Compound	Symmetry	Case	Functional	Hole effective mass (harmonic mean over directions) [mₑ]
Ge8S2Se5Te	#6	+1% uniaxial strain along [100]	DFT-r2SCAN	0.426